Computed values

Q: What does r2SCAN ΔSCF on r2SCAN+rVV10 geometries give for a C atom (bonded to 2 H, O and C) of intact adsorbed EtOH on amorphous HfO2 surface with F at an areal density of 6.7 atoms/nm² (surface coverage 0.84 nm⁻²) (remark: its lab check passed, but had no case like this; one small patch, and a learned potential made the glass; the surface is metastable, as it has a lower form; a bond of the surface opens)?
A: The C 1s binding energy (referenced to the vacuum level of the adsorbate-free surface, calibrated to one measured line) is 292.56 eV.

Task: estimate the HSE06 hybrid DFT result for a Cr dopant on an Al site (Cr_Al) in AlN (aluminum nitride) (charge +2, spin 1/2, about Cs symmetry, nucleus: Al with 4 N at 1.87 to 1.98 Å, 3.12 Å from the atom with the most spin) (remark: the isotropic part lacks core polarization).
Answer: isotropic hyperfine parameter a for ²⁷Al 4.59 MHz and ²⁷Al dipolar hyperfine coupling b (A_∥ = a_iso + 2b) 0.56 MHz

Task: estimate the DFT (PBEsol) result for the [11-2]-oriented open step edge on the (111) face of Ni (nickel) (space group Fm-3m, no. 225) (unreconstructed monolayer-high step modeled by a (354) vicinal slab with 9.8 Å terraces, site-averaged over Ni having 9 neighbors within a radius of 2.94 Å).
Answer: outward displacement from the bulk position normal to the vicinal surface -0.03 Å, mean signed deviation of bond lengths from their bulk values -0.6 %, ε_d − E_F (occupied states only) -1.82 eV and local magnetic moment 0.68 μB

Experimentally, ZrN (Fm-3m) has a work function of 3.9 eV.
Q: What does r2SCAN meta-GGA give for the (110) surface plane of ZrN (zirconium nitride) (space group Fm-3m, no. 225) (slab with a stepped cut, 16.2 Å thick, in-plane periodicity 4.59 Å by 6.49 Å) (remark: r2SCAN probably overstates the clean faces' magnetism)?
A: The work function Φ is 2.49 eV.

Q: What does HSE06 hybrid DFT give for F on O's site next to Nb on Zr's site in monoclinic ZrO2 (space group P21/c) (charge +1, spin 1/2, on the O site with 3 Zr at a mean 2.09 Å, about C1 symmetry, nucleus: Zr with 7 O at 2.05 to 2.26 Å, 3.4 Å from the atom with the most spin) (remark: hardly checked against measurements for such a metal; the isotropic part lacks core polarization)?
A: The ⁹¹Zr anisotropic hyperfine coupling constant b (A∥ = a + 2b) is -0.62 MHz.

Q: What does ωB97X-D3(BJ) give for the gas-phase oxidative addition Rh(hfac)(CO)2 + HCl → RhH(hfac)Cl(CO)2 (hfac: hexafluoroacetylacetonate)?
A: The Hirshfeld charge of the rhodium atom in the product is 0.41 e.

Q: What does r2SCAN+rVV10 give for DMAS on bare TiC(100) (associative (non-dissociative) adsorption at 0.82 nm⁻²) (remark: at best metastable, as a reacted form is lower in r2SCAN+rVV10)?
A: The surface deformation energy is 0.24 eV, the ΔE_def of the adsorbate is 2.40 eV, the adsorbate-surface interaction energy relative to the deformed fragments is -4.36 eV and the dispersion component of the adsorption energy from the nonlocal correlation functional is -0.51 eV.

Q: What does r2SCAN meta-GGA give for Cl at a vacancy trap on the Al sublattice of AlTi2N (space group P63/mmc, no. 194) (Cl in 3-fold Ti coordination)?
A: The net Bader charge of chlorine is -0.97 e and the QTAIM atomic basin volume of Cl is 20.0 Å3.

Task: estimate the r2SCAN meta-GGA result for K migration by the vacancy mechanism in Mo (space group Im-3m) (on Mo's site, paired with a vacancy of Mo) (remark: not checked against measurements).
Answer: E_m (3D) 2.12 eV, highest saddle-point energy for solute jumps, relative to the most stable solute–vacancy pair 2.12 eV and E_b(solute–vacancy), with E_b > 0 for attraction 1.32 eV

Q: What does ωB97M-V//ωB97X-D3(BJ) give for gaseous Hf(NMe2)3(O2CH) (name: tris(dimethylamido)(formato)hafnium) (remark: not checked against measurements; the ion is at best metastable)?
A: The adiabatic EA is -0.15 eV and the vertical detachment energy of the anion is 1.52 eV.

Task: estimate the r2SCAN + Landauer transport result for L12 Al3Sc Σ5 (310)[001] STGB containing W substituted for Al (segregant areal density 1.89 nm^-2) (remark: this method missed its lab check on pure metals' clean boundaries; may not be converged).
Answer: excess specific resistance relative to the clean boundary -0.030 fΩ m², Sharvin-corrected specific resistance 1.76 fΩ m², ⟨R⟩, average electron reflection probability 50.5 % and conductance per area from the Landauer formula 0.2865 ×10¹⁵ S/m²

Task: estimate the PBEsol on HSE06 geometries result for Mn on La's site in hexagonal La2O3 (space group P-3m1) (charge 0, spin 2, about C1 symmetry, nucleus: La with 7 O at 2.35 to 2.73 Å, 3.38 Å from the atom with the most spin, mean of 2 alike).
Answer: spin-up minus spin-down electron count in the atom's Voronoi cell 0.004 electrons

Task: estimate the r2SCAN on HSE06 geometries result for a Pd dopant on a Ti site (Pd_Ti) in rutile (titanium dioxide) (charge +2, spin 1, about Cs symmetry, nucleus: Ti with 6 O at 1.82 to 2.18 Å, 2.18 Å from the atom with the most spin, mean of 2 alike) (remark: not checked against measurements; a lower, rearranged state exists).
Answer: ⁴⁷Ti QCC -16.7 MHz

Q: What does HSE06 hybrid DFT give for substitutional Zn (Zn_C) in cubic diamond (carbon) (charge +1, spin 3/2, about Td symmetry, nucleus: Zn with 4 C at 1.82 Å, part of the defect, 1.82 Å from the atom with the most spin) (remark: the isotropic part lacks core polarization)?
A: The ⁶⁷Zn principal hyperfine coupling constant (smallest in magnitude) is -51.5 MHz, the zinc-67 hyperfine interaction along the principal axis of intermediate coupling strength is -51.5 MHz and the largest-magnitude principal value of the ⁶⁷Zn hyperfine tensor is -51.5 MHz.

Task: estimate the r2SCAN meta-GGA result for an O atom (bonded to 3 In at 2.03 to 2.21 Å) in indium zinc oxide (amorphous, 5 In per 1 Zn) (defect-free quenched configuration #4) (remark: such values missed their lab check; a learned potential made the glass).
Answer: ¹⁷O NMR quadrupolar coupling parameter C_Q 3.41 MHz and η_Q 0.69

Task: estimate the r2SCAN meta-GGA result for an O vacancy near the interface of SiO2 on GaN(1-100) (2.3 Å into the amorphous SiO2 from interface 1, at a site bonded to 2 Si) (remark: one site in one model; the same calculation in HSE06 missed its lab check).
Answer: U_eff = E(q+1) + E(q−1) − 2E(q) at q = +1 -0.82 eV

Q: What does DD-r2SCAN give for the Ca–Si complex (Ca_Ga–Si_Ga) in β-gallium oxide (most favourable atomic arrangement for each defect charge) (remark: not checked against measurements)?
A: The trace of the relaxation volume tensor for q = +1, E_F at the VBM is 8.8 Å3 and the relaxation volume for q = +1, E_F at the CBM is 15.9 Å3.

Q: What does r2SCAN meta-GGA give for Cu_Al at the Al core of the 90° Shockley partial dislocation in AlAs (aluminum arsenide) (space group F-43m, no. 216) (Burgers vector 1/6⟨112⟩, line along ⟨110⟩, glide plane (111), core structure: glide set, with the double-period reconstruction, one defect per 16.1 Å of line) (remark: not checked against measurements)?
A: The ε(+1/0) − E_VBM in the bulk is 0.06 eV, the ε(0/-1) − E_VBM in the bulk is 0.41 eV and the ε(-1/-2) − E_VBM in the bulk is 0.95 eV.

Task: estimate the r2SCAN+rVV10 result for the reaction AlCH3(g) + H* → AlH(CH3)* (insertion in a surface bond) at a surface Si atom on H:3C-SiC(001) (2×1 reconstruction) (surface cell area 1.52 nm²).
Answer: ΔZPE‡ (transition state minus adsorbed state) -0.04 eV, zero-point vibrational energy (ZPVE) correction to the TS energy, relative to the separated reactants 0.01 eV, zero-point correction to E_ads before reaction 0.05 eV and change in the product's energy relative to the separated reactants on including ZPE 0.06 eV

Q: What does optB88-vdW//rev-vdW-DF2 give for dissociation of adsorbed CH3CCHC into CH2CCHC* and H* on Al-terminated Ni2Al3(10-11) (remark: the same calculation in rev-vdW-DF2 missed its lab check)?
A: The forward activation barrier from the adsorbed reactant is 1.06 eV.

Q: What does r2SCAN+rVV10 + harmonic transition-state theory on rescaled rev-vdW-DF2 geometries and vibrations give for outward N diffusion at the Si-terminated (112) surface of tetragonal WSi2 (8 N adatoms per cell (9.7 nm⁻²), the most weakly bound one resurfacing from its preferred site at most 2.15 Å deep to its preferred surface site while the rest remain adsorbed) (remark: not checked against measurements; the layer reconstructs the surface, and other reconstructions may be lower; the highest saddle may be that of a move along the surface)?
A: The log₁₀[k(200 °C)/s⁻¹] is 1.7, the log₁₀[k(300 °C)/s⁻¹] is 3.7 and the log₁₀[k(400 °C)/s⁻¹] is 5.2.

Q: What does DFT (PBEsol) give for the band of the O-H stretch of OH bonded to Hf (2 modes per cell) at the reacting site before the step O-Hf(NEtMe)(OH)2* + H2O → O-Hf(OH)3* + HNEtMe (earlier: Hf(NEtMe)4 binds at O-H and loses NEtMe as HNEtMe, then H2O replaces the grafted group's NEtMe with OH, releasing HNEtMe (twice)) on low-cristobalite SiO2(101) (single-silanol coverage: 4.9 nm⁻²) (1.6 nm² supercell) (remark: such values missed their lab check in r2SCAN+rVV10)?
A: The intensity-weighted mean harmonic frequency is 3738 cm-1.

Task: estimate the HISS result for interstitial H near the interface of pseudomorphic Ge on Si(001) (0.0 Å into the Si from interface 1, bonded to 1 Ge + 1 Si at charge +1, bonded to 1 Si at charge -1) (remark: one site in one model; one charge is only metastable; the same calculation in HSE06 missed its lab check).
Answer: energy of the 0/-1 charge transition level above the valence-band maximum of germanium -0.12 eV

Q: What does HSE06 on r2SCAN geometries give for an O atom (bonded to 1 Ga and 2 Zn; 3.74 Å from the defect) at interstitial H (charge -1; as H on metal; nearest metals Ga at 1.5 Å, Zn at 2.1 Å, Ga at 2.7 Å, Zn at 2.9 Å and Ga at 3.1 Å) in gallium zinc oxide (amorphous, 1 Ga per 1 Zn) (remark: such values missed their lab check; a learned potential made the glass; usually not the lowest form at this charge; includes a lasting rearrangement of the glass)?
A: The ¹⁷O NMR quadrupolar coupling parameter C_Q is 5.23 MHz.